formula  system  theory  remark  segregation energy of the defect from the CuAl₂ lattice interior (negative = trapped at the boundary) [eV]
diffusion of the pair of substitutional S and a vacancy on Cu sites along the Σ5 (310)[001] symmetric tilt grain boundary in θ-CuAl2  -  PBEsol  not checked against measurements; the defect's lowest form includes an antisite, and might come apart  -0.89
diffusion of the interstitial H along the coincidence interface of Al-terminated θ-CuAl2(001) with TiN(001)  1:4 supercell match, relative rotation 0°, with the strain (0.3% and 0.3%) applied to TiN  RPBE  the same calculation in r2SCAN missed its lab check; an idealized interface  -0.35